First-principles data

tetragonal SiS2 [I-42d], interstitial Si / r2SCAN with HSE06 band edges / zero phonon line (hole capture at charge +1): 2.21 eV / relaxation energy (hole capture at charge +1): 1.63 eV
rhombohedral SbI3 [R-3], Zr replacing Sb / r2SCAN+rVV10 with HSE06 band edges / zero phonon line (hole capture at charge 0): 1.77 eV / relaxation energy (hole capture at charge 0): 0.28 eV / mean phonon energy (hole capture at charge 0): 15 meV / lower bound on the Huang Rhys factor (hole capture at charge 0): 19.4 / classical barrier to nonradiative capture (hole capture at charge 0): 1.97 eV / emission peak if radiative (hole capture at charge 0): 1.49 eV
TeO2 [Fdd2], Al on Te's site / r2SCAN with HSE06 band edges (remark: further charges may be stable) / zero phonon line (hole capture at charge -3): 2.95 eV / relaxation energy (hole capture at charge -3): 0.96 eV / mean phonon energy (hole capture at charge -3): 44 meV / lower bound on the Huang Rhys factor (hole capture at charge -3): 21.8 / classical barrier to nonradiative capture (hole capture at charge -3): 1.04 eV / emission peak if radiative (hole capture at charge -3): 2.00 eV
CrVO4-type InPO4 [Cmcm], F on O's site, site 8f at 0 0.25 0.06 / r2SCAN with HSE06 band edges (remark: further charges may be stable) / zero phonon line (hole capture at charge 0): 3.64 eV / relaxation energy (hole capture at charge 0): 1.52 eV / mean phonon energy (hole capture at charge 0): 67 meV / lower bound on the Huang Rhys factor (hole capture at charge 0): 22.7 / classical barrier to nonradiative capture (hole capture at charge 0): 0.74 eV / emission peak if radiative (hole capture at charge 0): 2.12 eV